When the reaction O-SnCl3* + H2O → O-SnCl2(OH)* + HCl (co-reactant's ligand exchange; following O-H* + SnCl4 → O-SnCl3* + HCl; the grafted Sn is bonded to one O of the surface) on α-cristobalite SiO2(101) with 4.9 single silanols per nm² (1.63 nm² cell) is calculated with HSE06-D3(BJ)//r2SCAN+rVV10 (remark: not checked against measurements), the energy of adsorption of the unreacted species (exothermic taken as negative) is -1.03 eV, the energy of the separated products relative to the separated reactants is 0.36 eV, the energy of the adsorbed products relative to the separated reactants, prior to desorption is -0.14 eV and the desorption energy of the gaseous byproduct is 0.50 eV.
When the oxygen–titanium complex (O$_\text{i}$–Ti$_\text{Hf}$) in monoclinic hafnium oxide (charge +1, spin 1/2, about C1 symmetry, nucleus: Hf with 8 O at 2.08 to 2.35 Å, 2.17 Å from the atom with the most spin) is calculated with DD-PBE0 on HSE06 geometries (remark: the isotropic part lacks core polarization), the isotropic hyperfine coupling constant of ¹⁷⁷Hf is -15.7 MHz and the ¹⁷⁷Hf anisotropic hyperfine parameter b (A∥ = a + 2b) is -0.40 MHz.